{"compound": "clean, distorted cubic TaN(100) surface", "system": "surface Ta atom (bonded to 5 N, and to S of the adsorbate; 0.6 Å below the adsorbate-free surface's top heavy atom; one of 2 alike) beside reacted H2S (split into SH (on Ta) and H (on Ta)), surface coverage 0.65 nm⁻²", "method": "r2SCAN ΔSCF on r2SCAN+rVV10 geometries", "remark": "its lab check passed, but had no case like this; the thin slab distorts; the surface is metastable, as it has a lower form; the slab is probably too thin, so it may be 0.4 eV off; other products may be lower", "core-level Ta 4f7/2 binding-energy shift (relative to the substrate's own line) [eV]": -0.27, "initial-state part of the Ta 4f7/2 shift (relative to the substrate's own line) [eV]": -0.38, "final-state (screening) part of the Ta 4f7/2 shift (relative to the substrate's own line) [eV]": 0.11}